compound & space group & method & hole mass (harmonic mean over directions) [m_e] & shear modulus (Hill average) [GPa] & Young's modulus (Hill average) [GPa] & elastic constant C11 [GPa] & elastic constant C12 [GPa] \\
\hline
rhombohedral HgZrS$_{3}$ & R$\bar{3}$c & PBEsol & 0.427 & 26.73 & 72.79 & 147.8 & 84.75 \\